{"compound": "AlAgSSe", "space_group": "R3m", "method": "DFT-r2SCAN", "minimum optical phonon frequency ω_min at the Γ point (imaginary modes negative) [cm⁻¹]": 44.00}